HSE06 gives K3Ag2O4 [C2/m] a cell volume per atom of 20 A^3/atom.
r2SCAN gives YAuCd [P-62m] a cell volume per atom of 23 A^3/atom.
r²SCAN+rVV10 predicts that SbAsTe2I2 [Cm] has a theoretical bandgap of 0.8 eV.
r2SCAN predicts that FeSe2 [Cmce] has a maximum local magnetic moment of 3.14 μB, a μ0M of 0.00 T and a min(E_non-FM) − EFM of -406.3 meV per magnetic atom.
r2SCAN gives LiAl(SO4)2 [P1] a magnetization M of 0.0 Bohr magnetons per atom.
r2SCAN gives ScGaB2O6 [C2/c] a density of 4.59 g/cm^3 and a cohesive energy per atom of 6.41 eV atom⁻¹.
PBE gives Rb3MnO4 [I-42m] a formation enthalpy of -1.6 eV atom⁻¹.
r2SCAN predicts that Sr2MgUO6 [I4/m] has a theoretical bandgap of 2.4 eV.